Calculated properties

In experiments on TiN (Fm-3m), the thermal conductivity is 29 W/(m K) (ceramic, typical technical grade). With Boltzmann equation in r²SCAN, we obtain for titanium nitride (TiN) (temperature: 300, grain: 5) (remark: without scattering by electrons; metallic, and in good metals electrons carry most of the heat; the lattice part leaves out scattering by electrons, so may be too high) an average κL at 300 K (BTE, r2SCAN) of 90.20 W m-1 K-1, a lattice contribution to the thermal conductivity along the least conducting axis at 300 K, calculated by solving the BTE with the r²SCAN functional of 90.20 W m-1 K-1, a κL,max/κL,min at 300 K (r2SCAN, BTE) of 1.00 and a κl,avg at T = 300 K and grain size d = 5 nm from r²SCAN Boltzmann transport calculations of 5.01 W m-1 K-1.
Calculations on wurtz-stannite Cu2CdSiSe4 (temperature: 300) with Boltzmann equation in r²SCAN+rVV10 yield an average κL at 300 K (BTE, r2SCAN) of 2.78 W m-1 K-1, a lattice contribution to the thermal conductivity along the least conducting axis at 300 K, calculated by solving the BTE with the r²SCAN functional of 2.16 W m-1 K-1, a κL,max/κL,min at 300 K (r2SCAN, BTE) of 1.47, an average phonon linewidth-to-frequency ratio at 300 K from the Boltzmann transport equation with r2SCAN of 3.16 % and a relative coherence contribution to the lattice thermal conductivity at 300 K (BTE, r2SCAN) of 4.30 %.
With Boltzmann equation in r²SCAN, we obtain for KCuZrSe3 [Cmcm, #63] (temperature: 300) an average κL at 300 K (BTE, r2SCAN) of 1.64 W m-1 K-1, a lattice contribution to the thermal conductivity along the least conducting axis at 300 K, calculated by solving the BTE with the r²SCAN functional of 0.54 W m-1 K-1, a κL,max/κL,min at 300 K (r2SCAN, BTE) of 4.38, an average phonon linewidth-to-frequency ratio at 300 K from the Boltzmann transport equation with r2SCAN of 4.57 % and a relative coherence contribution to the lattice thermal conductivity at 300 K (BTE, r2SCAN) of 13.68 %.
With Boltzmann equation in r²SCAN+rVV10, we obtain for CuHgGaTe3 [Cm, #8] (temperature: 300) (remark: without scattering by electrons) an average κL at 300 K (BTE, r2SCAN) of 2.19 W m-1 K-1, a lattice contribution to the thermal conductivity along the least conducting axis at 300 K, calculated by solving the BTE with the r²SCAN functional of 1.83 W m-1 K-1 and a κL,max/κL,min at 300 K (r2SCAN, BTE) of 1.49.